Simulation summary

decomposition of adsorbed Rh(hfac)(CO)2 to adsorbed Rh(CO)2 and adsorbed hexafluoroacetylacetonate on Rh(111), hfac: hexafluoroacetylacetonate by optB88-vdW//rev-vdW-DF2 (remark: the same calculation in rev-vdW-DF2 missed its lab check) -> forward activation barrier from the adsorbed reactant 0.90 eV, transition-state energy relative to the gas-phase reactant -2.52 eV